We ran r²SCAN on cubic TiCoCuIn (space group F-43m, #216) and found that its bulk modulus is 137 GPa.